Q: What does LDA give for L21 TiFe2Ge (remark: doubtful: the gap is so narrow that the bands may be crossed or inverted)?
A: The computed minimum direct energy gap is 0.103 eV.